First-principles data

With HSE06, we obtain for Ta₂VB₂ [P4/mbm, No. 127] a formation enthalpy of -0.90 eV atom⁻¹.

Calculations on InCrHf₂ [P4/mmm, No. 123] with OFR2 yield a formation enthalpy of -0.10 eV atom⁻¹.

Calculations on Al₄Ti₅La [P4/mmm, No. 123] with mBEEF (remark: doubtful: it includes the strain energy of another functional's geometry) yield a formation enthalpy of -0.17 eV atom⁻¹.

With r²SCAN, we obtain for Na₂RbAs [Fm3̄m, No. 225] a formation enthalpy of -0.47 eV atom⁻¹.

Calculations on YNi4In [F-43m] with HSE06 yield a formation enthalpy of -0.34 eV atom⁻¹.

With r2SCAN+SOC, we obtain for GaPdNb [I4mm, No. 107] a formation enthalpy of -0.48 eV atom⁻¹.

With BEEF-vdW, we obtain for HfSc₂N₂ [R3̄m, No. 166] a formation enthalpy of -1.47 eV atom⁻¹.

With r²SCAN, we obtain for ZnHg3Te4 [R3m] a formation enthalpy of -0.27 eV atom⁻¹.

With LDA, we obtain for AgK₂OI [P4/mmm, No. 123] (remark: doubtful: it includes the strain energy of another functional's geometry) a formation enthalpy of -1.19 eV atom⁻¹.

With rVV10, we obtain for Cd₄SnSe₄Te [R3m, No. 160] a formation enthalpy of -0.44 eV atom⁻¹.

Calculations on ZnAl₃Ru₆Ta₂ [I4mm, No. 107] with GGA-PBEsol yield a formation enthalpy of -0.52 eV atom⁻¹.

With GGA-PBEsol, we obtain for Sn₃Hg₅Se₈ [R3̄m, No. 166] a formation enthalpy of -0.26 eV atom⁻¹.